DFT results

Ba2SrFe3O9 in P-3m1, +1.5% shear strain between [11-20] and [1-100]
functional: HISS
remark: doubtful: the cells may differ in a second way, such as a distortion that only some of them made, so their differences needn't come from the stated change
largest spin moment on one atom: 3.769 μB

CoFe₇ in I4/mmm, #139
functional: vdW-DF2
theoretical band gap: 0.00 eV